With r2SCAN, we obtain for HfTiO4 (P-1) a magnetic moment per atom of 0.00 μB per atom.
With HSE06, we obtain for sperrylite (platinum diarsenide) a magnetic moment per atom of 0.00 μB per atom.
Calculations on In8TeS7 (R3m) with r2SCAN+rVV10 yield a magnetic moment per atom of 0.00 μB per atom.
Calculations on NaPbPd6O8 (Pm-3) with r2SCAN yield a magnetic moment per atom of 0.04 μB per atom.
Calculations on Li3Zn (Pm-3m) with r2SCAN yield a magnetic moment per atom of 0.00 μB per atom.
With r2SCAN+rVV10, we obtain for Bi3SbSe3 (P2_1/m) a magnetic moment per atom of 0.00 μB per atom.
With r2SCAN, we obtain for Li2AgBi (F-43m) a magnetic moment per atom of 0.00 μB per atom.
Calculations on KNaMg2H2F4 (P4/mmm) with r2SCAN+rVV10 yield a magnetic moment per atom of 0.00 μB per atom.
With r2SCAN+rVV10, we obtain for LaThSbTe (R3m) a magnetic moment per atom of 0.00 μB per atom.
Calculations on NaSbSe2 (Fd-3m) with r2SCAN+rVV10 yield a magnetic moment per atom of 0.00 μB per atom.
With r2SCAN, we obtain for LiTaWO6 (R3) a magnetic moment per atom of 0.00 μB per atom.
With r2SCAN, we obtain for CuSiP2 (I-42d) a magnetic moment per atom of 0.00 μB per atom.
With r2SCAN, we obtain for AlIrO4 (I4_1md) (remark: the magnetic order is undecided) a magnetic moment per atom of 0.00 μB per atom.
With r2SCANh, we obtain for BaPbTi2O6 (P4mm) a magnetic moment per atom of 0.00 μB per atom.
Calculations on half-Heusler hafnium nickel stannide with r2SCAN yield a magnetic moment per atom of 0.00 μB per atom.
With rev-vdW-DF2, we obtain for YSnGe (Cmcm) a magnetic moment per atom of 0.00 μB per atom.